We ran LAK + Landauer transport on Al at the symmetric tilt GB in hcp Ru with boundary plane (11-24) and tilt axis [1-100] (substituted for Ru, areal solute concentration 3.1 atoms/nm²) (remark: the same calculation in r2SCAN missed its lab check on pure metals' clean boundaries; may not be converged) and found that its specific resistance added to the clean boundary's is 0.196 fΩ m², its specific resistance is 0.944 fΩ m², its mean electron reflection probability is 62.5 % and its Landauer conductance per area is 0.6621 ×10¹⁵ S/m².
We ran HSE06//r²SCAN+rVV10 on initially bare α-Al2O3(0001), after adsorbing 7.3 HBr per nm² (1.37 nm² cell) (remark: a rebuilt layer, which a real surface needn't reach) and found that its shift of the vacuum level from the unmodified surface (against the potential deep in the slab) is 2.42 eV.
When an O atom (of a hydroxyl; neighbours In at 2.12 Å (which has 6 O), In at 2.14 Å (6 O); H at 0.980 Å; 0.98 Å from the defect) at interstitial H (charge +1; as a hydroxyl; nearest metals Ga at 2.5 Å, Ga at 2.5 Å, In at 2.7 Å, In at 2.7 Å and In at 3.0 Å) in amorphous InGaZnO₄ cooled from the melt at 3 K/ps is calculated with DFT (r2SCAN) (remark: not checked against measurements; a learned potential made the glass; without the cell's charged background, about 0.2 eV higher per unit of positive charge; with the core hole its sign may differ), the initial-state O 1s binding-energy shift (relative to its element's mean in the defect-free film) is 0.70 eV and the initial-state O 1s binding-energy shift (relative to the same atom without the defect) is 1.42 eV.
We ran transition-state theory on optB88-vdW//r²SCAN+rVV10 on the reaction [C5H13O2Si]* + Ru(PhEt)(Et-chd) → [C5H13O2Si]Ru(PhEt)* + Et-chd (Ru(PhEt)(Et-chd) = (1-ethyl-1,4-cyclohexadiene)(ethylbenzene)ruthenium) at a full inhibitor layer of trimethoxy(propyl)silane (bound by Si(nPr)(OMe)3 + H* → SiC5H13O2* + CH4O; 2.8 per nm²) on amorphous SiO2 with 4.1 OH per nm² (1.45 nm² cell, gas at 10 Pa) (remark: not checked against measurements; crowded by its periodic images; from a constrained structure, not a true saddle; one patch of a glass that a learned potential made; the constraint may raise the top; the slab has a lower form; the true top may be higher; with estimated vibrations) and found that its log10 of the net rate per site in s⁻¹, ignoring competing reactions (150 °C) is -27.6, its log10 of the net rate per site in s⁻¹, ignoring competing reactions (250 °C) is -22.7 and its log10 of the net rate per site in s⁻¹, ignoring competing reactions (350 °C) is -19.4.
We ran r²SCAN ΔSCF on r²SCAN+rVV10 geometries on a surface Hf atom (bonded to 6 O; 1.7 Å below the adsorbate-free surface's top heavy atom) beside reacted SiMe3Cl (split into C3H9Si (on N) and Cl (on Hf)) on aminated m-HfO₂(001) with 3.8 bridging NH₂/nm² and 3.8 bridging OH/nm² (adsorbed at an areal density of 0.95/nm²) (remark: its lab check passed, but had no case like this; the surface is metastable, as it has a lower form; other products may be lower; less sure for a transition metal in a compound) and found that its core-level Hf 4f7/2 binding-energy shift (relative to the substrate's own line) is 0.05 eV, its initial-state part of the Hf 4f7/2 shift (relative to the substrate's own line) is -0.12 eV and its final-state (screening) part of the Hf 4f7/2 shift (relative to the substrate's own line) is 0.17 eV.
We ran r²SCAN+rVV10 on MoCl5 adsorbed on a full inhibitor layer of 1-hexyne (bound by BuCCH → C6H9* + ½ H2; 5.9 per nm²), less one molecule per cell, on clean Mo(110) surface (simulation cell cross-section 1.54 nm²) (remark: not checked against measurements; it binds more strongly between the inhibitors; the adsorbed precursor is ionized, so this holds only at about one per cell) and found that its molecular adsorption energy (negative if bound) is -1.40 eV.